Task: estimate the DFT (PBEsol) result for a neutral Zn vacancy in Mg3ZnO4 [No. 65] (-1% biaxial strain in the (001) plane (cubic {110}), 32-atom supercell).
Answer: M_tot per cell 1.997 Bohr magnetons and maximum atom-resolved spin moment 0.182 Bohr magnetons

Task: estimate the PET-OMAD-S (machine-learned potential) result for a (001) slab of rock-salt hafnium carbide (slab thickness = 11.6 Å).
Answer: surface energy 1.91 J/m^2
Experimentally, HfC (phase not stated) has a mean surface energy of 1.825 J/m² (1773 K, multiphase equilibrium).

Task: estimate the DFT (PBE) result for the (110) surface of rock-salt BaS [Fm-3m] (13.7 Å film).
Answer: ionization potential 3.85 eV
When BaS (cubic, Fm-3m) is measured, the ionisation energy is 4.9 eV (298 K, photoelectric threshold).

Task: estimate the DFT (r2SCAN) result for Sn2SeS [No. 123] (remark: doubtful: the cell and its end members may not have kept one structure).
Answer: mixing energy relative to SnSe and SnS in the Fm-3m structure 14.12 meV/atom

Task: estimate the PET-OMat-S (machine-learned potential) result for a (010) slab of TaNbP4 [No. 8] (slab thickness = 9.9 Å).
Answer: surface energy 1.68 J/m^2

Task: estimate the HSEsol result for an atomically thin sheet of Ge4H (H → Br in the outermost H layer).
Answer: ionization potential 5.91 eV

Task: estimate the PET-OMAD-S (machine-learned potential) result for the (0001) surface of alpha-quartz GeO2 [P3121] (7.6 Å film).
Answer: surface energy 0.87 J/m^2

Q: What does DFT (PBE) give for the neutral Cu interstitial in zinc-blende gallium phosphide [No. 216] (32-atom host supercell)?
A: The calculated widest band gap in the vicinity of the Fermi level is 0.974 eV and the calculated energy gap between occupied and unoccupied states is 0.000 eV.
Experiment gives undoped GaP (F-43m) a band gap of 2.2 eV.